We ran r²SCAN on hexagonal SrPd3Ga2 [P6/mmm] and found that its volume-specific absorption cross-section σ_abs/V of a small sphere in H₂O (400–700 nm) is 24 μm²/μm³ and its volume-specific absorption cross-section σ_abs/V of a small sphere in H₂O (700–1350 nm) is 4.7 μm²/μm³. When tetragonal ScNiAs2 [P4/nmm] is calculated with r²SCAN, the volume-specific absorption cross-section σ_abs/V of a small sphere in H₂O (400–700 nm) is 16 μm²/μm³ and the volume-specific absorption cross-section σ_abs/V of a small sphere in H₂O (700–1350 nm) is 5.2 μm²/μm³. We ran r²SCAN on orthorhombic CuAgZn6 [Pmm2] and found that its volume-specific absorption cross-section σ_abs/V of a small sphere in H₂O (400–700 nm) is 9.3 μm²/μm³ and its volume-specific absorption cross-section σ_abs/V of a small sphere in H₂O (700–1350 nm) is 5.0 μm²/μm³. When orthorhombic Mg3AuSn [Pmma] is calculated with r²SCAN, the volume-specific absorption cross-section σ_abs/V of a small sphere in H₂O (400–700 nm) is 9.5 μm²/μm³ and the volume-specific absorption cross-section σ_abs/V of a small sphere in H₂O (700–1350 nm) is 3.5 μm²/μm³.